First-principles data

At the r2SCAN with spin-orbit coupling, by independent particles and with the shift to HSE06's gap, at long wavelengths level, NaSbTeSe (P2₁2₁2₁) (gap: HSE06, wavelength: 589, thickness: 500) shows a long-wave refractive index by independent particles with spin-orbit coupling of 4.35 and a long-wave birefringence by independent particles with spin-orbit coupling of 2.885.
At the DFT (r2SCAN) level, LaNbC₂ (P6₃/mmc) shows a density of 7.02 g/cm³, an energy above competing phases of 116 meV/atom, a cohesive energy of 6.76 eV/atom and a states at Fermi level of 0.37 per eV per atom.
According to hybrid DFT (HSE06), lithium orthotantalate (Li₃TaO₄) (P6₃mc) has a net magnetic moment of 0.00 μB per atom.
According to DFT (r2SCAN), FeCrF₆ (R-3) has a density of 3.83 g/cm³ and a cohesive energy of 4.54 eV/atom.
According to r2SCAN+U, KNiRuO₄ (Pm) has a magnetisation of 0.12 T and a lead of parallel spins over the best other order of -115 meV per magnetic atom.
At the DFT (r2SCAN) level, La₂Rh₂In (P4/mbm) shows a formation energy of -0.78 eV per atom.
At the DFT (r2SCAN) level, NaRhSb (P4/nmm) shows a density of 6.16 g/cm³, a cohesive energy of 3.53 eV/atom and a states at Fermi level of 0.62 per eV per atom.
At the r2SCAN+D4 level, Si₅H₈Cl₄ (I-4) shows a density of 1.66 g/cm³ and an energy above competing phases of 28 meV/atom.
According to r2SCAN+rVV10, Ca2ThO4 (Cmcm) has a volume of 14.5 Å³ per atom.
According to DFT-PBE, Ag₃O (P-31m) has a bulk modulus of 97 GPa.
According to DFT (r2SCAN), thallium iodide (TlI) (P6₃/mmc) has a formation energy of -0.73 eV per atom. Experiment gives TlI (Cmcm) a formation enthalpy of -123.8 kJ/mol (298 K).
At the DFT (r2SCAN) level, BaCaCu (P2₁/m) shows a volume of 37.9 Å³ per atom.
At the the RPA on formation and cohesion (on PBEsol's orbitals) level, La₃Ag₄Si₄ (Immm) shows a formation energy by the RPA of -0.50 eV per atom.
According to DFT (r2SCAN), Ba₂Sr₂Co₂Fe₂O₉ (P4/mmm) has a density of 5.93 g/cm³ and a cohesive energy of 5.23 eV/atom.
According to DFT (r2SCAN), Mn₄WN₅ (P2₁) has a net magnetic moment of 0.10 μB per atom.
At the hybrid DFT (HSE06) level, Sr₂ScTaO₆ (C2/m) shows a formation energy of -3.32 eV per atom.
At the DFT (r2SCAN) level, Mg2AlB2 (P-6m2) shows a shear modulus of 58 GPa and a Young's modulus of 144 GPa.
At the DFT (r2SCAN) level, NaCo₂InS₄ (P-3m1) shows a largest atomic moment of 2.28 μB, a magnetisation of 0.00 T and a lead of parallel spins over the best other order of -114 meV per magnetic atom.
According to a test of r2SCAN+U+rVV10's magnetic order (no splitting calculated), CdNi₂O₄ (I4₁/amd) has a mean altermagnetic splitting in HSE06 of 0.000 eV.
According to DFT (r2SCAN), AgSO4 (Ibam) has a density of 4.13 g/cm³, an energy above competing phases of 20 meV/atom and a cohesive energy of 3.86 eV/atom.
At the the learned potential PET-OMATPES, at its own relaxed structure and not DFT's level, Ba₂NiO₃ (Cmcm) shows a volume, as a learned potential alone relaxes it of 17.54 Å³ per atom, a formation energy, as a learned potential alone relaxes it of -2.232 eV per atom and an energy above rivals, as a learned potential alone relaxes it of 107 meV per atom.
At the DFT (r2SCAN) level, KZnIr₂O₆ (P-31m) shows a net magnetic moment of 0.30 μB per atom.
According to HSEsol, Sr2NF (R-3m) has a calculated band gap of 2.67 eV.
According to hybrid DFT (HSE06), Ba₂BeBiN (P2₁/m) (remark: relaxed again into space group Cmcm, with a volume 11% larger than its try's) has a bulk modulus in HSE06 of 22 GPa, a shear modulus in HSE06 of 8 GPa and a Young's modulus in HSE06 of 21 GPa.